## NiAu₄Ag (#123)
GGA-PBEsol results
formation enthalpy: 0.00 eV atom⁻¹

## ilmenite SnTiO₃, nanosheet, 1 monolayer
rVV10+U results
EA: 2.95 eV